| Formula | Theory | Remark | Work of separation [J m⁻²] |
|---|---|---|---|
| Im3̄m lithium(110)/Fm3̄m calcium fluoride (111) | r²SCAN+rVV10 | this method failed a lab check: work of separation | 0.37 |